DFT results

r2SCAN run on Nb2Ni2Sn in P42/mnm finished: average Bader charge of Nb = 0.98 e, average Bader charge of Ni = -0.85 e, average Bader charge of Sn = -0.26 e
r2SCAN run on silver platinum rhodium oxide (AgPtRhO4) in Imma finished: average Bader charge of Ag = 0.73 e, average Bader charge of Pt = 1.53 e, average Bader charge of Rh = 1.36 e, average Bader charge of O = -0.90 e
r2SCAN run on Sr-Au-Al compound Sr3Au4Al2 in C2/m finished: average Bader charge of Sr = 1.40 e, average Bader charge of Au = -1.74 e, average Bader charge of Al = 1.37 e
r²SCAN+U run on Ba2CaCeGd2Cu2Ti2O14 in P4mm finished: average Bader charge of Ba = 1.58 e, average Bader charge of Ca = 1.60 e, average Bader charge of Ce = 2.36 e, average Bader charge of Gd = 2.14 e, average Bader charge of Cu = 1.12 e, average Bader charge of Ti = 2.36 e